Computed values

[HSE06+D3] HfS3 (No. 63), (010)-plane biaxial strain: -1%: longest S bond length in the first coordination shell = 2.673 Å, strain along the (010) plane normal = 0.432 %
[DFT-HSE06] MnSe (Cmcm) (remark: not the ground state): magnetic moment = 2.50 μB/atom
[WC] BaVI4 (P2/m), spins parallel: magnetic moment = 0.50 μB/atom
[DD-PBE0] BeZn4Te5 (No. 82), in the BeCd4Te5 lattice: calculated smallest direct gap = 1.591 eV
[DFT-r2SCAN] Ag2HfSeO6 (R3): heat of formation = -1.40 eV/atom
[PET-OMat-S (machine-learned potential)] CoNi2Zn (P4/mmm) (remark: without LO-TO splitting): ω_max(Γ) = 270 1/cm
[DFT-r2SCAN] CoNi2Si6 (I4/mmm): DOS within ~0.2 eV of E_F = 0.132 states/eV per atom
[DFT-PBEsol] TaOsAgO6 (No. 149): volume per atom = 12.4 Å³/atom
[PET-MAD-S 1.6 (machine-learned potential)] IrSnTe4 (C2): B_0 = 38 GPa
[DFT-PBEsol] YPt2P2 (No. 129): DOS within ~0.2 eV of E_F = 0.239 states/eV per atom
[DFT-PBEsol] NiAg2CuIn2 (No. 156), (0001)-plane biaxial strain: -4.5%: volume per atom = 15.5 Å³/atom
[HSE12s] ScPd2Ga4 (R-3m), +2% uniaxial strain along [11-20]: DOS within ~0.2 eV of E_F = 0.284 states/eV per atom, elastic strain energy = 2.110 meV per atom, applied uniaxial stress (σ > 0 for tension) = 2.097 GPa
[r2SCAN+D3(BJ)] C12H12Se4 (No. 12), pressure: 4.5 GPa: calculated smallest direct gap = 1.487 eV
[DFT-PBEsol] InGaNSb (No. 47): volume per atom = 18.6 Å³/atom
[DFT-r2SCAN] In6AlSb7 (No. 160), uniaxial strain ∥ [0001]: -2%: mean strain normal to the load axis = 0.469 %
[DFT-r2SCAN] Y4Au3Zn (No. 123), (001)-plane biaxial strain: -3%: strain along the (001) plane normal = 3.407 %
[DFT-PBEsol] Pd2Cu2Sn (C2/m), +1% biaxial strain in the (001) plane: DOS within ~0.2 eV of E_F = 0.391 states/eV per atom, elastic strain energy = 0.641 meV per atom, average in-plane normal stress (+ tensile, − compressive) = 0.834 GPa
[GFN1-xTB (tight binding)] WMo2ReS8, two-dimensional (2D) nanosheet, uniaxially strained by -1% along a shortest lattice vector: DOS within ~0.2 eV of E_F = 0.339 states/eV per atom, elastic strain energy = 0.994 meV per atom, 2D uniaxial stress σ (positive in tension) = -0.833 N/m
[DFT-PBEsol] PaAsTe (No. 129): elastic stiffness c33 = 131.1 GPa, elastic stiffness c44 = 45.47 GPa, ν (Hill average) = 0.304, polycrystalline longitudinal sound velocity = 3.841 km/s, polycrystalline shear wave velocity = 2.039 km/s, elastic Debye temperature θ_D = 234.1 K
[MS-B86bl] Nb2Pt5Al (No. 47) (remark: doubtful: it includes the strain energy of another functional's geometry): heat of formation = -0.60 eV/atom
[DFT-PBEsol] In2GaAs3 (C2/m), +1% biaxial strain in the (001) plane: volume per atom = 22.1 Å³/atom
[rev-vdW-DF2] SnPb7Se4Te4 (No. 6): volume per atom = 31.6 Å³/atom
[RPA@PBEsol] Co2AlGe (No. 225) (remark: doubtful: it includes the strain energy of another functional's geometry): heat of formation = -0.24 eV/atom
[PBEsol+DMFT] MnCu7 (No. 139), in the MnPt7 lattice: max. long-lived d moment (PM state) = 3.839 μB, max. instantaneous d moment = 3.917 μB